DFT results

According to r2SCAN on HSE06 geometries, a pair made of a Ti atom occupying an Al lattice site and a S atom occupying a N lattice site in 2H-AlN (charge +1, spin 1/2, about Cs symmetry, nucleus: Al with 4 N at 1.86 to 1.94 Å, 2.76 Å from the atom with the most spin, mean of 2 alike) has an integrated spin magnetization in the atom's Voronoi volume of 0.010 electrons.

At the DD-PBE0 on HSE06 geometries level, Ni on Si's site in 3C-SiC [F-43m] (3C polytype, charge 0, spin 1, about Cs symmetry, nucleus: Si with 4 C at 1.88 to 1.90 Å, 3.1 Å from the atom with the most spin, mean of 2 alike) shows an integrated spin magnetization in the atom's Voronoi volume of 0.009 electrons.

According to PBEsol on HSE06 geometries, a pair made of a La atom occupying a Zr lattice site and a Cl atom occupying an O lattice site in monoclinic ZrO₂ [P2₁/c] (charge -1, spin 1/2, on the O site with 3 Zr at a mean 2.09 Å, about C1 symmetry, nucleus: Zr with 6 O at 2.05 to 2.30 Å and 1 Cl at 2.49 Å, with the most spin) has an integrated spin magnetization in the atom's Voronoi volume of 0.308 electrons.

At the PBEsol on HSE06 geometries level, a pair made of a Zr atom occupying a Hf lattice site and a Si atom occupying a Hf lattice site in o-HfO₂ [Pca2₁] (charge +1, spin 1/2, about C1 symmetry, nucleus: Hf with 7 O at 2.10 to 2.24 Å, 3.62 Å from the atom with the most spin) (remark: the electron may be partly the host's own) shows an integrated spin magnetization in the atom's Voronoi volume of -0.001 electrons.

According to PBEsol on HSE06 geometries, a Co atom occupying a La lattice site in hexagonal La₂O₃ (charge +3, spin 5/2, about Cs symmetry, nucleus: Co with 4 O at 1.79 to 1.83 Å, part of the defect and with the most spin) (remark: a lower, rearranged state exists; not a gapped ground state in this method) has an integrated spin magnetization in the atom's Voronoi volume of 2.921 electrons.

At the PBEsol on HSE06 geometries level, Au on Si's site next to S on Si's site in diamond cubic Si [Fd-3m] (charge 0, spin 1/2, about Cs symmetry, nucleus: Si with 4 Si at 2.32 to 2.36 Å, 3.83 Å from the atom with the most spin, mean of 2 alike) shows an integrated spin magnetization in the atom's Voronoi volume of 0.018 electrons.

At the PBEsol on HSE06 geometries level, Si on Ga's site next to a vacancy of Ga in zinc-blende GaP [F-43m] (charge +1, spin 3/2, about Cs symmetry, nucleus: Si with 4 P at 2.26 to 2.29 Å, part of the defect, 5.97 Å from the atom with the most spin) (remark: the ground state is unsure; not a gapped ground state in this method) shows an integrated spin magnetization in the atom's Voronoi volume of 0.018 electrons.

At the r2SCAN on HSE06 geometries level, substitutional Re in cubic diamond (C) (charge 0, spin 1/2, about D2d symmetry, nucleus: C with 4 C at 1.51 to 1.56 Å, 2.58 Å from the atom with the most spin, mean of 4 alike) shows an integrated spin magnetization in the atom's Voronoi volume of 0.027 electrons.